DFT results

[r2SCAN] (0001)-oriented Ni2Co surface (P-3m1): surface energy σ = 1.97 J m-2